compound & space group & case & theory & remark & result \\
\hline
a-InGaZnO4 with 6.9 surface OH sites per nm² & - & band of the bend of OH bonded to two Zn (mixed with the bend of OH bonded to Ga and In; the lower in wavenumber of 2 such; one mode per cell) at the reacting site before the step O-H* + O-AlMe2* → (O)2AlMe* + CH4 (earlier: AlMe3 monomer binds at O-H and loses Me as CH4), cell area 1.2 nm² & r²SCAN+rVV10 & one small patch, and a learned potential made the glass; noisy force constants & share of the named motion in the band 56 % \\
clean, dimerized Si0.5Ge0.5(100) with p(2x2) dimer buckling & - & F atom (bonded to Si of the surface) of reacted NF3 (split into FN (on Ge and Si), F (on Si) and F (on Ge)), θ = 0.82 nm⁻² & r²SCAN ΔSCF on r²SCAN+rVV10 geometries & not checked against measurements; one random arrangement of the alloy; other products may be lower & core-level F 1s binding-energy shift (relative to F bonded to N in gaseous NF3) -4.44 eV; initial-state part of the F 1s shift (relative to F bonded to N in gaseous NF3) -2.34 eV; final-state (screening) part of the F 1s shift (relative to F bonded to N in gaseous NF3) -2.10 eV \\
regular Zr-O bond near the interface of amorphous-SiO2-supported orthorhombic Hf0.5Zr0.5O2(100) & - & 0.6 Å into the orthorhombic Hf0.5Zr0.5O2 from interface 1, total charge 0, reaction: Zr-O + H2O → Zr-OH + H-O & r²SCAN+rVV10 & one path at one site in one model; a route with other bond changes is lower; not checked against measurements & energy of the transition state relative to the neutral site alone and H2O in the gas -0.02 eV \\
oxygen vacancy with incorporated nitrogen near the interface between amorphous HfO2 and the amorphous In3GaZn2O8 beneath it & - & distance from interface 2 into the amorphous HfO2: 0.0 Å & hybrid DFT (HSE06) & one site in one model; includes a wider rearrangement of the stack; this method missed its lab check & transition level above valence band of amorphous In3GaZn2O8 (+4/+2) 1.28 eV \\
hexagonal lanthana & P-3m1 & Hf–Sr complex (Hf(La)–Sr(La)), most stable geometry for each charge state & hybrid DFT (HSE06) & the supercell may bias an open shell's anisotropy; unreliable, as a carrier is only weakly bound; not checked against measurements & lowest principal value of the elastic dipole (positive if it expands the crystal) (charge -1, Fermi level at the valence band top) 0.1 eV; middle principal value of the elastic dipole (positive if it expands the crystal) (charge -1, Fermi level at the valence band top) 0.8 eV; highest principal value of the elastic dipole (positive if it expands the crystal) (charge -1, Fermi level at the valence band top) 4.5 eV \\
the reaction N2O* → NO* + N* on Rh(111) precovered with 1.9 (EtCp) per nm² & - & 1.57 nm² cell & RPBE//rev-vdW-DF2 & not checked against measurements & reaction energy (each species adsorbed separately) -1.66 eV \\
tantalum carbide (TaC) & Fm-3m & P interstitial (P(i)), P kicks out one C and occupies its site, P2 partial pressure of 1 bar, neglecting compound formation & RPBE on rescaled r²SCAN geometries & not checked against measurements; the small cell strains the interstitial, raising its energy & log10 of the solubility in P atoms per host atom (100 °C) -88.8; log10 of the solubility in P atoms per host atom (400 °C) -51.0; log10 of the solubility in P atoms per host atom (800 °C) -33.4 \\
non-crystalline In–Ga–Zn oxide with [In]:[Ga]:[Zn] = 3:2:1 & - & O atom (neighbours Ga at 1.86 Å (which has 4 O), Zn at 2.10 Å (5 O), In at 2.13 Å (6 O), In at 2.44 Å (5 O)), quenched sample no. 2, free of defects, convolved with a 1 eV broadening function, energies calibrated on the observed peak of ZnO & r²SCAN with a full core hole & such values missed their lab check; a learned potential made the glass & onset of the O K-edge absorption (where the cross-section reaches 0.25 Mb) 532.15 eV; centroid of the O K-edge absorption (over 528 to 548 eV) 538.29 eV; peak energy of the O K-edge absorption (1st of 2 peaks) 534.0 eV; peak energy of the O K-edge absorption (2nd of 2 peaks) 539.3 eV \\
layered hexagonal ZnO with Y donors on 8.33% of the cation sublattice and compensating metal-site vacancies on 4.17% of it, flat layers imposed & - & 0 GPa, Zn42Y4O48 quasirandom supercell, single configuration & DFT (LDA) & not checked against measurements & lattice constant a 3.410 Å; lattice constant c 4.434 Å \\
β-Si3N4(0001) with 6.0 Si-H and 6.0 NH per nm² & - & Hf atom (bonded to H and 4 Cl) of intact adsorbed HfCl4, θ = 0.67 nm⁻² & r²SCAN ΔSCF on r²SCAN+rVV10 geometries & its lab check passed, but had no case like this; its calibration, in a metal, may not carry over; less sure, as electrons probably drifted into a level that the hole pulls down; less sure for a transition metal in a compound & core-level Hf 4f7/2 binding energy (from the vacuum level of the adsorbate-free surface, calibrated to one measured line) 22.66 eV \\
the aqueous cleavage of the Si-N bond of Si(NH2)F2-NHSiH3 (a cluster model of silicon nitride) by HF with H3PO4 & - & 3 further explicit waters, etchant at 1 mol/L, its parts already together, associative path & r²SCAN-D4/SMD//B3LYP-D4 & this method missed its lab check & Gibbs energy of the fourth intermediate relative to the separated reactants (adduct, 25 °C) -28.5 kJ/mol; Gibbs energy of the fifth transition state relative to the separated reactants (Si-O forms, 25 °C) -22.8 kJ/mol; Gibbs energy of the fifth intermediate relative to the separated reactants (adduct, 25 °C) -88.3 kJ/mol; Gibbs energy of the sixth transition state relative to the separated reactants (Si-N breaks and H transfer, 25 °C) -43.7 kJ/mol; Gibbs energy of the product complex relative to the separated reactants (25 °C) -93.3 kJ/mol \\
amorphous Ga-Zn oxide (Ga:Zn = 5:1) & - & Ga atom (bonded to 4 O; 3.88 Å from the defect) at an O vacancy (charge +2; the missing O was bonded to 3 Ga; nearest metals Ga at 2.2 Å, Ga at 2.4 Å, Ga at 2.5 Å, Ga at 2.5 Å and Ga at 2.8 Å) & DFT (r2SCAN) & such values missed their lab check; a learned potential made the glass; includes a lasting rearrangement of the glass & quadrupole coupling C_Q of ⁷¹Ga -24.8 MHz; field-gradient asymmetry η 0.20 \\
low quartz (silica) & - & C–Na complex (C(Si)–Na(i)), charge 0, spin 1/2, about C1 symmetry, nucleus: Na with 6 O at 2.10 to 2.77 Å, part of the defect, 2.91 Å from the atom with the most spin & PBEsol on HSE06 geometries & the isotropic part lacks core polarization & isotropic ²³Na hyperfine coupling a 13.9 MHz; axial ²³Na hyperfine coupling b (A∥ = a + 2b) 0.86 MHz \\
reaction Ir(C2H4)2(Cp)* → Ir(cyclo[CCHCHCHCH])(C2H4)2* + H* on Ir(211) precovered with 5.5 H per nm² & - & surface cell area 1.82 nm² & rev-vdW-DF2 & the barrier may be far too high, as the path may not begin at the reactant's lowest pose & magnitude of the transition state's imaginary frequency (rigid slab) 640 cm-1; net Bader charge on the adsorbate in the transition state -0.25 e; zero-point correction to the forward barrier -0.10 eV \\
clean Ge(100)-p(2×2) with buckled dimers & - & surface Ge atom (bonded to 3 Ge, and to I of the adsorbate; 0.7 Å below the adsorbate-free surface's top heavy atom; one of 4 alike) beside reacted SiI4 (split into I2Si (on Ge) and 2 × I (on Ge)), θ = 0.78 nm⁻² & PBEsol ΔSCF on r²SCAN+rVV10 geometries & its lab check passed, but had no case like this; a 3p hole stands in for the 3d one; other products may be lower & core-level Ge 3d5/2 binding energy (from the vacuum level of the adsorbate-free surface, calibrated to one measured line) 34.03 eV; core-level Ge 3d5/2 binding-energy shift (relative to the substrate's own line) 0.20 eV \\
amorphous In-Ga oxide (In:Ga = 1:2) & - & In atom (bonded to 6 O; 3.18 Å from the defect) at an O vacancy holding one H (charge -1; as H on metal; the missing O was bonded to 2 Ga; nearest metals Ga at 1.4 Å, Ga at 1.7 Å, Ga at 2.6 Å, In at 2.9 Å and In at 3.5 Å) & LAK on r²SCAN geometries & such values missed their lab check, which had only other elements; a learned potential made the glass; metals trap two of the electrons, and in HSE06 such forms are almost never as stable as charge +1 & quadrupole coupling C_Q of ¹¹⁵In 115 MHz \\